compound & case & theory & remark & result \\
\hline
a-In-Ga-O (cation ratio In:Ga = 1:5) & Ga atom (neighbours O at 1.84, 1.86, 1.87 and 1.88 Å; nearest metal Ga at 3.09 Å; 3.85 Å from the defect) at an O vacancy (charge +1; the missing O was bonded to 3 Ga; nearest metals Ga at 1.7 Å, Ga at 2.7 Å, Ga at 2.7 Å, Ga at 3.2 Å and Ga at 3.3 Å) & r²SCAN & not checked against measurements; a learned potential made the glass; this method's Ga and In couplings were 30 to 70% too small in two measured radicals; the isotropic part lacks core polarization; this form is never the stable one in HSE06 & ⁶⁹Ga isotropic hyperfine coupling constant 41.7 MHz; principal ⁶⁹Ga hyperfine coupling constant of smallest magnitude 40.4 MHz; gallium-69 principal hyperfine parameter A of intermediate magnitude 41.3 MHz; ⁶⁹Ga hyperfine principal value (largest in magnitude) 43.3 MHz \\
gas-phase DEA reaction GaH₂(NH₂) + e⁻ → GaH(NH₂) + H⁻ & - & r2SCAN-D4//ωB97X-D3(BJ) & not checked against measurements & E_th (thermochemical, 0 K) 2.69 eV \\
amorphous indium gallium zinc oxide with an atomic ratio of In:Ga:Zn = 1:3:6 & O atom (of a hydroxyl; neighbours Zn at 1.94 Å (which has 4 O), Zn at 2.07 Å (3 O), Ga at 2.34 Å (5 O); H at 0.979 Å; 0.98 Å from the defect) at interstitial H (charge -1; as a hydroxyl; nearest metals Zn at 2.4 Å, Zn at 2.5 Å, Ga at 2.8 Å, Ga at 2.9 Å and Zn at 2.9 Å) & LAK ΔSCF on r2SCAN geometries & a learned potential made the glass; it may ionize in a larger cell; metals trap two of the electrons, and in HSE06 such forms are almost never as stable as charge +1; without the cell's charged background, about 0.2 eV higher per unit of positive charge & O 1s XPS binding energy shift vs. the mean over O atoms in the defect-free film 0.77 eV \\
stepped H-terminated 4H-SiC(0001) surface with bilayer-high steps & reaction H* + H* → H2(g) (recombinative desorption) at an atom of a step's edge and the lower terrace's nearest (C-H and Si-H), lateral cell area of 2.62 nm² & HSE06-D3(BJ)//r2SCAN+rVV10 & r2SCAN+rVV10 missed its lab check on barriers & activation energy barrier (E_a) 4.00 eV; E_a,rev (from adsorbed products) 0.17 eV \\
hydroxylated monoclinic HfO₂(001) surface bearing 7.6 bridging OH/nm², after 1.9 OH/nm² were substituted by F & reaction OH(surface) + 1/2 F2(g) → F(surface) + 1/2 O2(g) + 1/2 H2(g), A = 1.05 nm² per surface cell & rev-vdW-DF2//r2SCAN+rVV10 & not checked against measurements & mean energy change of the reaction on going from zero to this coverage -0.72 eV \\
amorphous indium gallium zinc oxide with an atomic ratio of In:Ga:Zn = 3:2:1 & O atom (bonded to 4 In; 3.25 Å from the defect) at an O vacancy holding one H (charge +1; as H on metal; the missing O was bonded to 2 In, 1 Ga and 1 Zn; nearest metals Ga at 1.9 Å, Zn at 2.5 Å, In at 2.7 Å, In at 3.1 Å and In at 3.6 Å) & LAK on r2SCAN geometries & such values missed their lab check; a learned potential made the glass & ¹⁷O quadrupolar coupling constant C_Q 2.26 MHz \\
[Ti(C₄H₄O₆)(OH)₂(H₂O)₂](aq) & distorted octahedral, singlet, ligand bound by 1 alcohol O and 1 carboxyl O, protonated at alcohol O and carboxyl O; ligand, in any protonation state: L-tartrate & B3LYP-D4/C-PCM with no outer waters & - & bond length from Ti to the ligand's alcohol O 1.848 Å; Ti–O(carboxyl) bond length 2.062 angstrom; d_min(Ti–OH) 1.828 angstrom; longest Ti–OH bond length 1.836 angstrom; shortest Ti–OH2 bond length 2.147 angstrom; max. titanium–water bond length r(Ti–O_w) 2.281 angstrom \\
gas-phase dissociative ionization e⁻ + MoCp2Me → MoCpMe + Cp⁺ + 2 e⁻ & - & r2SCAN-D4//ωB97X-D3(BJ) & not checked against measurements & E_th (thermochemical, 0 K) 12.18 eV \\